Calculated properties

cubic ZrNiBi in F-43m was studied in PBEsol + spin-orbit coupling, where its unscreened plasma energy ħω_pl equals 4.0 eV, its v_F,rms equals 0.43 ×10⁶ m/s, its sum of the spin-up and spin-down DOS at the Fermi energy equals 0.65 per eV per atom, its total e–ph coupling constant equals 0.61, its electron-phonon coupling parameter for transport equals 0.77 and its λ_tr-weighted median phonon energy equals 10 meV.
Within DFT (PBEsol), Heusler Co2ZrSn in Fm-3m is found to have a majority-spin plasma energy of 3.0 eV, a majority-spin density of states at the Fermi level of 0.21 per eV per atom, a λ_ep for majority-spin carriers of 0.21 and an electron–phonon transport coupling constant λ_tr for majority-spin carriers of 0.23.
Within DFT (r2SCAN), tetragonal TiPdPtAu in I-4m2 is found to have an unscreened plasma energy ħω_pl of 4.2 eV, a v_F,rms of 0.54 ×10⁶ m/s, a sum of the spin-up and spin-down DOS at the Fermi energy of 0.37 per eV per atom, a total e–ph coupling constant of 0.16, an electron-phonon coupling parameter for transport of 0.17 and a λ_tr-weighted median phonon energy of 18 meV.
Zr2InC MAX phase in P6_3/mmc was studied in DFT (r2SCAN), where its plasma frequency along the a axis equals 4.5 eV and its c-axis plasma frequency equals 1.8 eV.